Simulation summary

Formula & System & Functional & Remark & Result \\
\hline
nitrided SiO$_{2}$ on (001) silicon & Si atom (bonded to 1 O at 1.64 Å, 1 N at 1.74 Å and 2 Si at 2.34 to 2.36 Å; bonded to the added O; 1.2 Å into the Si from the interface) at a regular Si-Si bond with added O (charge 0; 1.1 Å into the Si from the interface) in a stack & HSE06 ΔSCF & atoms' shifts narrowly missed their lab check; one small model of the interface; the frozen core made Si's shifts 12% too large in test molecules & ΔE$_{B}$(Si 2p) relative to the same atom in the defect-free system 0.61 eV \\
4H-SiC/SiO$_{2}$ heterostructure formed on the polar faces & Si atom (bonded to 3 C at 1.83 to 1.88 Å; 3.5 Å from the defect's centre; 0.9 Å into the 4H-SiC from the interface at the Si face (0001) of 4H-SiC) at a C dangling bond (backed by three Si, a C adatom over a second-layer C) with N in place of the C (charge -1; spin moment 1 μB; 0.3 Å into the amorphous SiO2 from the interface at the Si face (0001) of 4H-SiC) in a stack & r2SCAN ΔSCF on HSE06 geometries & atoms' shifts narrowly missed their lab check; one small model of the interface; the mean of any spin-split line; its carriers may lie in a trap of the stack's own; atoms move off their sites; the frozen core made Si's shifts 12% too large in test molecules & Si 2p core-level shift relative to the mean binding energy inside defect-free 4H-SiC -0.95 eV \\